{"formula": "AlB6N7", "sg": "Fmm2", "xc": "PBE+D3(BJ)", "formation energy [eV atom⁻¹]": -1.15}
{"formula": "La3ScN", "sg": "Pm-3m", "xc": "MACE-MPA-0 (machine-learned potential)", "formation energy [eV atom⁻¹]": -0.51}
{"formula": "SnReS2Se2", "sg": "P3m1", "xc": "rev-vdW-DF2", "formation energy [eV atom⁻¹]": -0.21}
{"formula": "Y2AlN3", "sg": "C2/m", "xc": "DFT-PBE", "formation energy [eV atom⁻¹]": -1.24}
{"formula": "Ba2AlTaO6", "sg": "P4/mmm", "xc": "MACE-MPA-0 (machine-learned potential)", "formation energy [eV atom⁻¹]": -3.07}
{"formula": "rock-salt NbC", "sg": "Fm-3m", "xc": "DFT-PBE", "formation energy [eV atom⁻¹]": -0.64, "expt.": "formation enthalpy -138.1 kJ/mol (cubic, 298 K)"}
{"formula": "TiVO4", "sg": "I-4m2", "xc": "DFT (LDA)", "remark": "doubtful: it includes the strain energy of another functional's geometry", "formation energy [eV atom⁻¹]": -2.97}
{"formula": "TaSi3C2Ge2", "sg": "Pm", "xc": "SevenNet-l3i5 (machine-learned potential)", "formation energy [eV atom⁻¹]": 0.12}
{"formula": "In3B5N8", "sg": "P3m1", "xc": "r2SCAN+SOC", "remark": "doubtful: it includes the strain energy of another functional's geometry", "formation energy [eV atom⁻¹]": 0.15}
{"formula": "Li2TaPO6", "sg": "R3", "xc": "DFT (r2SCAN)", "remark": "doubtful: it includes the strain energy of another functional's geometry", "formation energy [eV atom⁻¹]": -2.54}
{"formula": "MoTiN2", "sg": "R3m", "xc": "r2SCAN+rVV10", "remark": "doubtful: it includes the strain energy of another functional's geometry", "formation energy [eV atom⁻¹]": -0.98}
{"formula": "BaPb2S3", "sg": "P-3m1", "xc": "AM05", "remark": "doubtful: it includes the strain energy of another functional's geometry", "formation energy [eV atom⁻¹]": -0.98}
{"formula": "ordered Sn0.5Ge0.5Te", "sg": "R3m", "xc": "DFT-PBE", "remark": "doubtful: it includes the strain energy of another functional's geometry", "formation energy [eV atom⁻¹]": -0.15}
{"formula": "A-site-ordered perovskite SrCu3Ru4O12", "xc": "vdW-DF-C09", "remark": "doubtful", "formation energy [eV atom⁻¹]": -1.36}
{"formula": "TaNb5N6", "sg": "P3m1", "xc": "DFT-PBE", "formation energy [eV atom⁻¹]": -0.78}
{"formula": "Ti2NbCN2", "sg": "I4mm", "xc": "DFT (r2SCAN)", "remark": "doubtful: it includes the strain energy of another functional's geometry", "formation energy [eV atom⁻¹]": -1.39}
{"formula": "HfWTi2O8", "sg": "Cmmm", "xc": "LAK", "remark": "doubtful: it includes the strain energy of another functional's geometry", "formation energy [eV atom⁻¹]": -3.17}
{"formula": "HfZrSi2O8", "sg": "Pmm2", "xc": "DFT-PBE", "remark": "doubtful: it includes the strain energy of another functional's geometry", "formation energy [eV atom⁻¹]": -2.61}
{"formula": "Cs2ZnS2", "sg": "Ibam", "xc": "PET-OMat-S (machine-learned potential)", "formation energy [eV atom⁻¹]": -1.07}
{"formula": "Co7Sn4", "sg": "P-6m2", "xc": "DFT-PBEsol", "remark": "doubtful: it includes the strain energy of another functional's geometry", "formation energy [eV atom⁻¹]": 0.06}
{"formula": "Y2ZnZrO6", "sg": "P2_1/c", "xc": "MACE-MPA-0+D3(BJ) (machine-learned potential)", "formation energy [eV atom⁻¹]": -3.25}
{"formula": "LiMg5O3F5", "sg": "R3m", "xc": "DFT-PBEsol", "formation energy [eV atom⁻¹]": -3.04}
{"formula": "ordered Hf0.25Ti0.75Si", "sg": "Pm", "xc": "DFT-PBE", "formation energy [eV atom⁻¹]": -0.77}
{"formula": "ordered WS0.5Se1.5", "sg": "Pmn2_1", "xc": "DFT (LDA)", "remark": "doubtful: it includes the strain energy of another functional's geometry", "formation energy [eV atom⁻¹]": -0.71}
{"formula": "WGe2", "sg": "P6_222", "xc": "DFT (r2SCAN)", "formation energy [eV atom⁻¹]": 0.22}
{"formula": "VTi3Si3Ge", "sg": "Pm", "xc": "optB86b-vdW", "remark": "doubtful: it includes the strain energy of another functional's geometry", "formation energy [eV atom⁻¹]": -0.61}
{"formula": "ordered Ge0.5Si0.5O2", "sg": "F-43m", "xc": "DFT (r2SCAN)", "remark": "doubtful: it includes the strain energy of another functional's geometry", "formation energy [eV atom⁻¹]": -2.31}
{"formula": "Mg3Cd3S5Se", "sg": "P3m1", "xc": "revPBE", "remark": "doubtful: it includes the strain energy of another functional's geometry", "formation energy [eV atom⁻¹]": -1.00}
{"formula": "PbSbO3", "sg": "Pm-3m", "xc": "DFT-PBEsol", "formation energy [eV atom⁻¹]": -1.17}
{"formula": "Co3PbC", "sg": "Pm-3m", "xc": "DFT-PBEsol", "formation energy [eV atom⁻¹]": 0.19}
{"formula": "CdMgS2", "sg": "P3m1", "xc": "PBE+D3", "remark": "doubtful: it includes the strain energy of another functional's geometry", "formation energy [eV atom⁻¹]": -1.12}
{"formula": "KAlSTe", "sg": "Pmm2", "xc": "DFT-PBE", "formation energy [eV atom⁻¹]": -0.88}